First-principles data

We ran HSE06 on r²SCAN geometries on an extra Ru atom in organosilicate glass (SiCOH) with one methyl group to each Si (mean over cells' lowest sites) (remark: not checked against measurements; the glass is a bond-switching model) and found that its transition level above valence band (+2/+1) is 1.64 eV, its transition level above valence band (+1/0) is 2.92 eV and its transition level above valence band (0/-1) is 5.27 eV.

When the Si vacancy next to Ga at the Si position in zinc-blende SiGe (an ordered alloy, net spin 0 μB at charge +1 and 1 μB at charge 0) is calculated with DD-r²SCAN (remark: the same atoms are lower as another defect), the transition level above valence band (+1/0) is 0.09 eV and the transition level below conduction band (+1/0) is 1.00 eV.

We ran r²SCAN with HSE06 band edges on a substitutional N dopant in diamond (C) (remark: the host's gap may be too narrow; this method missed its lab check) and found that its transition level above valence band (+1/0) is 3.37 eV, its transition level below conduction band (+1/0) is 1.92 eV, its transition level above valence band (0/-1) is 4.60 eV and its transition level below conduction band (0/-1) is 0.70 eV. In the lab, C (diamond, Fd-3m) shows a defect level below the conduction band of 1.7 eV (for N, deep donor).

When a N interstitial in beta-Si3N4 (net spin 1 μB at charge 0 and 0 μB at charge -1, in a metastable form at charge 0) is calculated with HISS (remark: this method missed its lab check), the transition level above valence band (0/-1) is 2.43 eV and the transition level below conduction band (0/-1) is 4.20 eV.

We ran DFT-HSE06 on Ru at the Zr position in monoclinic ZrO2 (net spin 1 μB at charge -3 and 0 μB at charge -4, in a metastable form at charge -4) (remark: one charge is never the lowest (negative U); it has rearranged away from the named sites) and found that its transition level above valence band (-3/-4) is 4.99 eV and its transition level below conduction band (-3/-4) is 0.30 eV.

We ran DD-RSH-CAM on Au at the Si position in sinoite (Si2ON2) (remark: spin-orbit coupling matters here, and is left out; less sure for a partly filled d or f shell; the host's gap may be too wide) and found that its transition level above valence band (-2/-3) is 5.55 eV and its transition level below conduction band (-2/-3) is 2.55 eV.

When H at the F position in fluorite CaF2 is calculated with r²SCAN with HSE06 band edges (remark: the host's gap may be too narrow; the carriers probably lie mostly on the host's atoms), the transition level above valence band (+2/0) is 4.40 eV and the transition level below conduction band (+2/0) is 5.05 eV.

When S at the O position in HfZrO4 (space group P-1) (an ordered alloy, on the 2i site with 1 Hf + 2 Zr + 1 O neighbours at a mean 2.20 Å) is calculated with G₀W₀@r²SCAN + r²SCAN relaxation energies (remark: the host's gap may be too narrow; the carriers probably lie mostly on the host's atoms; not converged with the cell's size; not checked against measurements), the transition level above valence band (+2/0) is 2.08 eV.

When C on O's site next to interstitial H in HfO2 (space group Pca21) (in its lowest form at each charge) is calculated with DFT-r2SCAN (remark: not checked against measurements), the transition level above valence band (-1/-3) is 4.12 eV, the pressure coefficient of the transition level's height above the valence band (-1/-3) is 15 meV/GPa and the pressure coefficient of the transition level's depth below the conduction band (-1/-3) is -4 meV/GPa.

We ran rev-vdW-DF2 on Se-substitutional H in freestanding ML 1T-PtSe2 (remark: such values missed their lab check) and found that its transition level above valence band (+1/0) is 0.31 eV, its transition level below conduction band (+1/0) is 1.00 eV, its transition level relative to the vacuum level (+1/0) is -5.56 eV, its transition level above valence band (0/-1) is 1.24 eV, its transition level below conduction band (0/-1) is 0.07 eV and its transition level relative to the vacuum level (0/-1) is -4.62 eV.

When interstitial oxygen in low-density amorphous InGaZnO4 (5.53 g/cm³) (at a site where it rests at charge 0 as a peroxide ion, with O bonded to Zn at 2.00 Å, Ga at 2.05 Å, In at 2.38 Å, and O bonded to Zn at 1.97 Å, Zn at 2.11 Å) is calculated with DFT-HSE06 (remark: a learned potential made the glass; not checked against measurements, and a related check on crystals missed; one site in one model; includes a lasting rearrangement of the glass), the transition level above valence band (0/-2) is 1.53 eV.

When P at the Se position in GeAsSe (space group Pnna) is calculated with DD-RSH-CAM (remark: this method missed its lab check), the transition level above valence band (+1/0) is 0.88 eV, the transition level below conduction band (+1/0) is 1.60 eV, the transition level above valence band (0/-1) is 1.20 eV and the transition level below conduction band (0/-1) is 1.28 eV.

When Cu on Ge's site in diamond-cubic Ge (space group Fd-3m) (net spin 2 μB at charge -1 and 1 μB at charge -2) is calculated with HISS (remark: the spin is unsure; this method missed its lab check), the transition level above valence band (-1/-2) is 0.47 eV and the transition level below conduction band (-1/-2) is 0.59 eV. Experimentally, Ge (Fd-3m) has a defect level above the valence band of 0.32 eV (for Cu, substitutional acceptor, -/2-, Hall vs temperature) and a defect level below the conduction band of 0.26 eV (for Cu, substitutional acceptor, 2-/3-, Hall vs temperature).

We ran DFT-r2SCAN on one N atom replacing one O atom in amorphous In-Zn oxide (In:Zn atomic ratio 1:3) (at an O site originally bonded to Zn at 1.95 Å, Zn at 1.99 Å, Zn at 2.04 Å, In at 2.08 Å) (remark: a learned potential made the glass; not checked against measurements, and a related check on crystals missed; one site in one model; may include the glass's own relaxation) and found that its transition level above valence band (+1/-1) is 0.60 eV.

When Ni at the Si position in 4H-SiC (in its lowest form at each charge) is calculated with DFT-HSE06 (remark: not checked against measurements), the transition level above valence band (-1/-2) is 2.30 eV, the pressure coefficient of the transition level's height above the valence band (-1/-2) is 11 meV/GPa and the pressure coefficient of the transition level's depth below the conduction band (-1/-2) is -9 meV/GPa.

When Si at the Ga position next to Cd at the Ga position in wurtzite GaN (space group P63mc) (net spin 1 μB at charge +1 and 0 μB at charge 0) is calculated with DFT-HSE06, the transition level above valence band (+1/0) is 0.11 eV and the transition level below conduction band (+1/0) is 3.11 eV.

When Cl on O's site in HfSiO4 (space group I41/amd) is calculated with DD-RSH-CAM (remark: this method missed its lab check), the transition level above valence band (+1/-1) is 6.29 eV and the transition level below conduction band (+1/-1) is 2.57 eV.

We ran DFT-r2SCAN on O_i in a-In-Ga-Zn-O (In:Ga:Zn = 1:3:6) (at a site where it rests at charge 0 as a peroxide ion, with O bonded to Zn at 2.04 Å, In at 2.27 Å, Zn at 2.34 Å, and O bonded to Zn at 1.99 Å, Zn at 2.12 Å) (remark: a learned potential made the glass; not checked against measurements, and a related check on crystals missed; one site in one model) and found that its transition level above valence band (0/-2) is 0.49 eV.

We ran r²SCAN+rVV10 on a single tungsten vacancy in a freestanding 2H-WSe2 monolayer at a biaxial tensile strain of 2% (remark: such values missed their lab check) and found that its transition level above valence band (-1/-2) is 1.75 eV, its transition level below conduction band (-1/-2) is -0.29 eV and its transition level relative to the vacuum level (-1/-2) is -3.69 eV.

When Mg on In's site next to a vacancy of O in bixbyite In2O3 (space group Ia-3) (in its lowest form at each charge) is calculated with DFT-HSE06 (remark: its two charges lie on unlike sites or axes; not checked against measurements), the transition level above valence band (+2/+1) is 0.18 eV, the pressure coefficient of the transition level's height above the valence band (+2/+1) is -5 meV/GPa and the pressure coefficient of the transition level's depth below the conduction band (+2/+1) is 42 meV/GPa.

When interstitial S inside the layer in free-standing monolayer MoSSe (Janus 2H) is calculated with dielectric-dependent range-separated hybrid r²SCAN (remark: the same atoms are lower as another defect; such values missed their lab check), the transition level above valence band (0/-1) is 2.49 eV, the transition level below conduction band (0/-1) is 0.11 eV and the transition level relative to the vacuum level (0/-1) is -3.85 eV.

We ran DFT-r2SCAN on a vacancy of O next to interstitial H in ZrSiO4 (space group I41/amd) (in its lowest form at each charge) (remark: not checked against measurements) and found that its transition level above valence band (-1/-2) is 4.73 eV, its pressure coefficient of the transition level's height above the valence band (-1/-2) is 22 meV/GPa and its pressure coefficient of the transition level's depth below the conduction band (-1/-2) is 5 meV/GPa.

We ran DD-RSH-CAM + a hydrogenic model with r²SCAN's band mass on Mo on In's site in wurtzite InN (space group P63mc) (remark: an unsure finite-size correction; less sure for a partly filled d or f shell; this method missed its lab check) and found that its transition level above valence band (+3/+2) is 0.63 eV, its transition level below conduction band (+3/+2) is 0.05 eV, its transition level above valence band (+2/+1) is 0.66 eV, its transition level below conduction band (+2/+1) is 0.02 eV, its transition level above valence band (+1/0) is 0.68 eV and its transition level below conduction band (+1/0) is 0.00 eV.

When the N vacancy next to Ga at the Al position in w-AlN (in its lowest form at each charge) is calculated with DFT-r2SCAN (remark: its two charges lie on unlike sites or axes; not checked against measurements), the transition level above valence band (0/-1) is 3.96 eV, the pressure coefficient of the transition level's height above the valence band (0/-1) is 8 meV/GPa and the pressure coefficient of the transition level's depth below the conduction band (0/-1) is 34 meV/GPa.